Computed values

## TaNbCN [Cm]
MACE-MPA-0 (machine-learned potential) results
B_0: 314 GPa

## ordered AlAs₀.₂₅Sb₀.₇₅ [Cm], neutral V_Al defect (site 4 of 4), supercell of 32 atoms
revTPSS results
theoretical widest gap in the density of states around E_F: 0.625 eV
theoretical gap between the highest occupied and lowest unoccupied levels: 0.000 eV

## ordered Mg₀.₅Zn₀.₅Te [P3m1], (112̄0) slab, 8.9 Å slab
PBE results
average nearest-neighbor distance: 2.679 angstrom
slab thickness between the outermost nuclei: 7.398 angstrom
minimum distance between any two atoms: 2.600 angstrom

## Ge2SSe [P21/m]
WC results
average electron effective mass: 0.23 m_e

## CoCu [P63/mmc]
MEAM (force field) results
C44: 57.58 GPa

## NiAg₃, (111) thin film, approximately 9 Å thick
WC results
vacuum work function: 4.74 eV

## VZn₃ [Pm3̄m], neutral v_Zn defect, supercell of 32 atoms
PBEsol results
electronic density of states near the Fermi level (within about 0.4 eV): 0.581 states/eV per atom
DOS spin polarization near E_F: -2.48 %
cell spin magnetic moment: 1.146 μ_B
largest atomic spin magnetic moment: 0.633 μ_B

## Ca2HfZrTe6 [P21/c]
PBE results
remark: doubtful: the gap is so narrow that the bands may be inverted
hole eff. mass (directional harmonic avg.): 0.128 m_e

## MgZnO2 [P3m1]
PBE+D3(BJ) results
theoretical widest gap in the density of states around E_F: 1.940 eV
theoretical gap between the highest occupied and lowest unoccupied levels: 1.940 eV
measured: Mg0.5Zn0.5O (alloy): band gap 4.5 eV (film)

## CeNi₂Ge₂ [I4/mmm], (100) slab, 4.1 Å slab
PBEsol results
vacuum work function: 4.15 eV

## ZrTi₂N₃ [Immm], (010) slab, 8.7 Å slab
PBEsol results
average nearest-neighbor distance: 2.080 angstrom
slab thickness between the outermost nuclei: 6.584 angstrom
minimum distance between any two atoms: 2.015 angstrom

## CaC2-type lanthanum carbide
r2SCAN results
electronic density of states near the Fermi level (within about 0.2 eV): 0.325 states/eV per atom
average v_F: 7.486 10⁵ m/s